Calculated properties

RPBE ΔSCF on r²SCAN+rVV10 geometries run on bare θ-TaN(0001), ending in Ta, surface Ta atom (bonded to H and 3 N, and to Si of the adsorbate; level with the adsorbate-free surface's top heavy atom) beside reacted SiMe3(NMe2) (split into C4H12NSi (on Ta), CH2 (on Ta) and H (on Ta)), coverage 1.12 per nm² (remark: its lab check passed, but had no case like this; the surface is metastable, as it has a lower form; other products may be lower) finished: core-level Ta 4f7/2 binding-energy shift (relative to the substrate's own line) = -0.81 eV